Computed values

Compound, Space group, Theory, Result
orthorhombic Sc₅NbRu₆, Immm, r2SCAN meta-GGA, "ħω_p 5.76 eV; v_F,rms 6.03 ×10⁵ m/s; product of resistivity and mean free path 9.69 ×10⁻¹⁶ Ω m²; ω_p,min 5.40 eV; largest principal plasma frequency 6.27 eV; ρλ product along the best axis 8.58 ×10⁻¹⁶ Ω m²"
tetragonal MnNi₂, I4₁/amd, r2SCAN meta-GGA, "ħω_p 5.14 eV; v_F,rms 4.81 ×10⁵ m/s; product of resistivity and mean free path 10.3 ×10⁻¹⁶ Ω m²; ω_p,min 4.82 eV; largest principal plasma frequency 5.30 eV; ρλ product along the best axis 8.96 ×10⁻¹⁶ Ω m²"
tetragonal Ca₂IrPt₃Si₄, P4̄m2, r2SCAN meta-GGA, "ħω_p 4.28 eV; v_F,rms 6.46 ×10⁵ m/s; product of resistivity and mean free path 17.7 ×10⁻¹⁶ Ω m²; ω_p,min 1.80 eV; largest principal plasma frequency 5.08 eV; ρλ product along the best axis 12.5 ×10⁻¹⁶ Ω m²"
trigonal MnFeSi, P3m1, r2SCAN meta-GGA, "ħω_p 1.22 eV; v_F,rms 1.33 ×10⁵ m/s; product of resistivity and mean free path 47.3 ×10⁻¹⁶ Ω m²; ω_p,min 1.13 eV; largest principal plasma frequency 1.38 eV; ρλ product along the best axis 36.4 ×10⁻¹⁶ Ω m²"
tetragonal Sc₄CoGa₃, P4/mmm, r2SCAN meta-GGA, "ħω_p 3.09 eV; v_F,rms 4.65 ×10⁵ m/s; product of resistivity and mean free path 26.5 ×10⁻¹⁶ Ω m²; ω_p,min 1.03 eV; largest principal plasma frequency 3.71 eV; ρλ product along the best axis 18.7 ×10⁻¹⁶ Ω m²"
tetragonal Ca₂Pt₃AgGe₄, P4̄m2, r2SCAN meta-GGA, "ħω_p 4.71 eV; v_F,rms 6.37 ×10⁵ m/s; product of resistivity and mean free path 14.7 ×10⁻¹⁶ Ω m²; ω_p,min 2.74 eV; largest principal plasma frequency 5.44 eV; ρλ product along the best axis 11.0 ×10⁻¹⁶ Ω m²"
tetragonal Y₂CrAgC, P4/mmm, r2SCAN meta-GGA, "ħω_p 3.25 eV; v_F,rms 4.69 ×10⁵ m/s; product of resistivity and mean free path 22.9 ×10⁻¹⁶ Ω m²; ω_p,min 2.83 eV; largest principal plasma frequency 3.96 eV; ρλ product along the best axis 16.5 ×10⁻¹⁶ Ω m²"
CaPtCuGa2, P4/nmm, r2SCAN meta-GGA, "ħω_p 5.18 eV; v_F,rms 6.64 ×10⁵ m/s; product of resistivity and mean free path 13.2 ×10⁻¹⁶ Ω m²; ω_p,min 3.73 eV; largest principal plasma frequency 5.77 eV; ρλ product along the best axis 10.5 ×10⁻¹⁶ Ω m²"
cubic Ti₃Rh, Pm3̄n, r2SCAN meta-GGA, "ħω_p 3.14 eV; v_F,rms 2.52 ×10⁵ m/s; product of resistivity and mean free path 13.5 ×10⁻¹⁶ Ω m²; spin polarisation of the current 6 %"
PrAu2In, Fm-3m, r2SCAN meta-GGA, "ħω_p 5.76 eV; v_F,rms 8.79 ×10⁵ m/s; product of resistivity and mean free path 13.6 ×10⁻¹⁶ Ω m²"
tetragonal NbRh₂Au, P4/mmm, r2SCAN meta-GGA, "ħω_p 3.16 eV; v_F,rms 4.62 ×10⁵ m/s; product of resistivity and mean free path 26.9 ×10⁻¹⁶ Ω m²; ω_p,min 2.81 eV; largest principal plasma frequency 3.33 eV; ρλ product along the best axis 25.9 ×10⁻¹⁶ Ω m²"
Tm3Ir, Pnma, r2SCAN meta-GGA, "ħω_p 2.07 eV; v_F,rms 2.36 ×10⁵ m/s; product of resistivity and mean free path 29.8 ×10⁻¹⁶ Ω m²; ω_p,min 1.97 eV; largest principal plasma frequency 2.18 eV; ρλ product along the best axis 29.0 ×10⁻¹⁶ Ω m²"
monoclinic NiRu₃P₄, Pm, r2SCAN meta-GGA, "ħω_p 2.97 eV; v_F,rms 4.06 ×10⁵ m/s; product of resistivity and mean free path 24.3 ×10⁻¹⁶ Ω m²; ω_p,min 2.40 eV; largest principal plasma frequency 3.64 eV; ρλ product along the best axis 14.3 ×10⁻¹⁶ Ω m²"
monoclinic Y₂Ir₂Si, C2/c, r2SCAN meta-GGA, "ħω_p 2.76 eV; v_F,rms 2.86 ×10⁵ m/s; product of resistivity and mean free path 20.6 ×10⁻¹⁶ Ω m²; ω_p,min 2.20 eV; largest principal plasma frequency 3.51 eV; ρλ product along the best axis 14.0 ×10⁻¹⁶ Ω m²"
monoclinic Mn₂Pd₂Au₃, C2/m, r2SCAN meta-GGA, "ħω_p 4.06 eV; v_F,rms 6.08 ×10⁵ m/s; product of resistivity and mean free path 19.2 ×10⁻¹⁶ Ω m²; ω_p,min 3.60 eV; largest principal plasma frequency 4.61 eV; ρλ product along the best axis 15.9 ×10⁻¹⁶ Ω m²"
cubic SrPdSi, P2₁3, r2SCAN meta-GGA, "ħω_p 2.58 eV; v_F,rms 5.50 ×10⁵ m/s; product of resistivity and mean free path 41.1 ×10⁻¹⁶ Ω m²"
cubic LaMgPd₄, F4̄3m, r2SCAN meta-GGA, "ħω_p 3.87 eV; v_F,rms 4.88 ×10⁵ m/s; product of resistivity and mean free path 16.6 ×10⁻¹⁶ Ω m²"
orthorhombic Fe₁₄NiIr, Cmmm, r2SCAN meta-GGA, "ħω_p 4.88 eV; v_F,rms 4.71 ×10⁵ m/s; product of resistivity and mean free path 12.4 ×10⁻¹⁶ Ω m²; ω_p,min 4.79 eV; largest principal plasma frequency 5.01 eV; ρλ product along the best axis 11.1 ×10⁻¹⁶ Ω m²"
tetragonal LaRhCuSn₂, P4/nmm, r2SCAN meta-GGA, "ħω_p 4.10 eV; v_F,rms 5.50 ×10⁵ m/s; product of resistivity and mean free path 17.3 ×10⁻¹⁶ Ω m²; ω_p,min 3.87 eV; largest principal plasma frequency 4.21 eV; ρλ product along the best axis 16.2 ×10⁻¹⁶ Ω m²"
orthorhombic RbCuTiSe₂S, Cmcm, r2SCAN meta-GGA, "ħω_p 0.67 eV; v_F,rms 2.18 ×10⁵ m/s; product of resistivity and mean free path 272 ×10⁻¹⁶ Ω m²; ω_p,min 0.14 eV; largest principal plasma frequency 1.08 eV; ρλ product along the best axis 108 ×10⁻¹⁶ Ω m²"
tetragonal Ba₂Zn₃In₄Al, P4̄m2, r2SCAN meta-GGA, "ħω_p 4.68 eV; v_F,rms 7.78 ×10⁵ m/s; product of resistivity and mean free path 18.3 ×10⁻¹⁶ Ω m²; ω_p,min 3.33 eV; largest principal plasma frequency 5.22 eV; ρλ product along the best axis 14.6 ×10⁻¹⁶ Ω m²"
orthorhombic ordered RuGa₀.₂₅Al₀.₇₅, Pmmm, r2SCAN meta-GGA, "ħω_p 6.91 eV; v_F,rms 5.52 ×10⁵ m/s; product of resistivity and mean free path 6.45 ×10⁻¹⁶ Ω m²; ω_p,min 6.20 eV; largest principal plasma frequency 7.39 eV; ρλ product along the best axis 5.55 ×10⁻¹⁶ Ω m²"
La6RhAl2, P-62m, r2SCAN meta-GGA, "ħω_p 1.87 eV; v_F,rms 1.85 ×10⁵ m/s; product of resistivity and mean free path 28.9 ×10⁻¹⁶ Ω m²; ω_p,min 1.36 eV; largest principal plasma frequency 2.60 eV; ρλ product along the best axis 15.7 ×10⁻¹⁶ Ω m²"
Li2AuSn, F-43m, r2SCAN meta-GGA, "ħω_p 6.90 eV; v_F,rms 11.3 ×10⁵ m/s; product of resistivity and mean free path 11.9 ×10⁻¹⁶ Ω m²"
tetragonal LaIrSn₅, P4/mmm, r2SCAN meta-GGA, "ħω_p 3.94 eV; v_F,rms 5.26 ×10⁵ m/s; product of resistivity and mean free path 18.4 ×10⁻¹⁶ Ω m²; ω_p,min 3.79 eV; largest principal plasma frequency 4.01 eV; ρλ product along the best axis 17.3 ×10⁻¹⁶ Ω m²"
Ca7Bi3N2, Cmmm, r2SCAN+rVV10, "ħω_p 1.90 eV; v_F,rms 3.10 ×10⁵ m/s; product of resistivity and mean free path 45.7 ×10⁻¹⁶ Ω m²; ω_p,min 1.30 eV; largest principal plasma frequency 2.30 eV; ρλ product along the best axis 30.4 ×10⁻¹⁶ Ω m²"
tetragonal Mg₄NiIr, P4/mmm, r2SCAN meta-GGA, "ħω_p 4.65 eV; v_F,rms 6.24 ×10⁵ m/s; product of resistivity and mean free path 16.2 ×10⁻¹⁶ Ω m²; ω_p,min 4.40 eV; largest principal plasma frequency 5.11 eV; ρλ product along the best axis 15.8 ×10⁻¹⁶ Ω m²"
orthorhombic Ti₆NbIn₅, Cmmm, r2SCAN meta-GGA, "ħω_p 1.91 eV; v_F,rms 1.83 ×10⁵ m/s; product of resistivity and mean free path 27.0 ×10⁻¹⁶ Ω m²; ω_p,min 1.76 eV; largest principal plasma frequency 2.14 eV; ρλ product along the best axis 24.1 ×10⁻¹⁶ Ω m²"
triclinic LiEu₄Ti₃O₁₂, P1̄, r2SCAN meta-GGA, "ħω_p 0.40 eV; v_F,rms 0.28 ×10⁵ m/s; product of resistivity and mean free path 93.9 ×10⁻¹⁶ Ω m²; ω_p,min 0.31 eV; largest principal plasma frequency 0.48 eV; ρλ product along the best axis 69.8 ×10⁻¹⁶ Ω m²"
orthorhombic Ca₂GaSi₃, Imm2, r2SCAN meta-GGA, "ħω_p 4.25 eV; v_F,rms 6.84 ×10⁵ m/s; product of resistivity and mean free path 19.7 ×10⁻¹⁶ Ω m²; ω_p,min 3.51 eV; largest principal plasma frequency 5.06 eV; ρλ product along the best axis 14.3 ×10⁻¹⁶ Ω m²"
tetragonal Sc₄AgAu₅, P4/mmm, r2SCAN meta-GGA, "ħω_p 4.95 eV; v_F,rms 5.78 ×10⁵ m/s; product of resistivity and mean free path 12.1 ×10⁻¹⁶ Ω m²; ω_p,min 4.81 eV; largest principal plasma frequency 5.02 eV; ρλ product along the best axis 11.8 ×10⁻¹⁶ Ω m²"
cubic Sc₃Ni₆Zn₂, Im3̄m, r2SCAN meta-GGA, "ħω_p 2.65 eV; v_F,rms 2.99 ×10⁵ m/s; product of resistivity and mean free path 21.6 ×10⁻¹⁶ Ω m²"